First-principles data

r2SCAN+U predicts that MgMn5CrP6O24 (#1) has an atomic volume of 12 Å³/atom.
r2SCAN+DMFT at 600 K with J = 0.68 eV and a fixed double counting, paramagnetic gives Sm2MnCo3Si4 (P-4m2) (j: 0.68, double counting: fixed, bands: r2scan, kelvin: 600) (remark: 4f levels left out; 4f moments left out) a band gap of the paramagnetic state from DMFT of 0.0 eV, a largest dynamically screened local magnetic moment along a single axis in the paramagnetic phase (DMFT) of 1.54 μB and a highest DMFT-calculated instantaneous local moment along the quantization axis of 2.36 μB.
r2SCAN+U+rVV10 predicts that the tantalum fluoride Ta5F19 (#143) (NM calculation) has a crystallographic density Dx of 4.86 g/cm³.
r2SCAN+rVV10 predicts that a (100) slab of Mg2(CH2O2N)(BO3) (#4) has a surface energy γ of 0.4 J m⁻².
r²SCAN gives strontium mononitride (#12) a rigidity modulus of 29 GPa and an elastic modulus of 74 GPa.
r²SCAN predicts that a (20-1) slab of Zr2FeMnY2Ca2O12 (#9) has a surface energy γ of 1.3 J m⁻².
r2SCAN+U fit to orders gives the magnesium vanadium oxide MgV3O4 (#221) (transition: Néel) a Curie-Weiss temperature from energy mapping of -1641 K.
r²SCAN predicts that Co6Mn4CrVB6 (#6) has a rigidity modulus of 166 GPa and an elastic modulus of 404 GPa.
r2SCAN+U+rVV10 gives MnI2Cl8 (#86) a largest local moment of 4.47 μB, a saturation magnetisation μ_0M_s of 0.00 T and an energy of the lowest non-ferromagnetic order relative to the ferromagnetic state of -1 meV per magnetic atom.
r2SCAN+U predicts that Os2Fe2LaSr2NaO12 (#123) has a rigidity modulus of 93 GPa and an elastic modulus of 239 GPa.
r²SCAN predicts that MnIrAl (I4/mmm) has a crystallographic density Dx of 10.93 g/cm³, a cohesive energy of 5.35 eV/atom and a D(EF) of 0.335 per eV per atom.
HSE06 predicts that the calcium palladium rhodium fluoride Ca2PdRhF8 (#12) has a theoretical E_gap of 2.5 eV.
r²SCAN gives MoMn2C2 (Cmcm) a crystallographic density Dx of 7.35 g/cm³, an energy relative to competing phases of 164 meV/atom, a cohesive energy of 5.41 eV/atom and a D(EF) of 0.31 per eV per atom.
PBEsol gives ScMoFeRu3Ga2 (Cmme) (remark: the magnetic order is undecided) a magnetization M of 0.0 μ_B/atom.
r2SCAN+U+rVV10 predicts that the niobium vanadium oxide Nb2VO7 (#1) has an E_form of -2.8 eV/atom.
r²SCAN gives intermetallic Fe3Rh4 (#12) a crystallographic density Dx of 10.17 g/cm³, an energy relative to competing phases of 104 meV/atom, a cohesive energy of 5.21 eV/atom and a D(EF) of 0.55 per eV per atom.
r2SCAN+rVV10 gives a (116) slab of MgGeBi2 (#122) a surface energy γ of 0.5 J m⁻².
r2SCAN+U+rVV10 gives CuMoO4 (Cmcm) a magnetization M of 0.0 μ_B/atom.
r2SCAN+rVV10 gives PtSn3O5 (P2/c) an atomic volume of 13 Å³/atom.
r²SCAN gives PbTi8HfSi2C6 (#160) a rigidity modulus of 125.8 GPa and an elastic modulus of 305 GPa.
PET-OMat, harmonic, on a structure that the potential relaxed and DFT didn't predicts that the lanthanum titanium gold oxide La2TiAu4O2 (#139) has a frequency of the softest zone-centre optic mode with a machine-learning interatomic potential (negative when imaginary) of 46 cm^-1, a highest zone-centre mode wavenumber from an ML force field neglecting LO/TO splitting of 407 cm^-1, a phonon ω_min over cell-doubling q (ML potential, < 0 if imaginary) of 26 cm^-1, a MLIP minimum phonon frequency ω_min (negative if imaginary, otherwise 0) of 0 cm^-1, a highest phonon frequency from a machine-learned interatomic potential of 442 cm^-1 and an average vibrational frequency calculated with a machine-learned force field of 150 cm^-1.
r²SCAN gives the tantalum platinum boride TaPt2B (#164) a crystallographic density Dx of 17.67 g/cm³, an energy relative to competing phases of 169 meV/atom, a cohesive energy of 6.93 eV/atom and a D(EF) of 0.46 per eV per atom.
r²SCAN gives W4Si3 (I-43d) a crystallographic density Dx of 13.00 g/cm³, a cohesive energy of 6.49 eV/atom and a D(EF) of 0.295 per eV per atom.
r2SCAN+U+rVV10 predicts that CoSbF6 (#2) has an E_form of -2.4 eV/atom.
r²SCAN predicts that Sr5As2S2 (#14) has a theoretical smallest direct gap of 1.96 eV.
r2SCAN+rVV10 gives the manganese arsenide Mn3As (#129) a crystallographic density Dx of 6.58 g/cm³, a cohesive energy of 3.65 eV/atom and a D(EF) of 0.497 per eV per atom.
r²SCAN gives palladium aluminate (#12) an E_form of -2.5 eV/atom.
r2SCAN+rVV10 predicts that the zirconium molybdenum oxide Zr2MoO7 (#14) has a crystallographic density Dx of 5.36 g/cm³, an energy relative to competing phases of 49 meV/atom, a cohesive energy of 6.86 eV/atom and a D(EF) of 0.06 per eV per atom.
PBEsol predicts that the lutetium manganese carbide LuMnC (#131) has a rigidity modulus of 82 GPa and an elastic modulus of 203 GPa.
r²SCAN gives the copper silicide CuSi3 (#164) an atomic volume of 18 Å³/atom.
HSEsol gives ordered Na0.5Li0.5LuN4O12 (#1) a magnetization M of 0.0 μ_B/atom.
HSEsol gives the cesium copper indium chloride Cs2CuInCl6 (#225) a magnetization M of 0.0 μ_B/atom.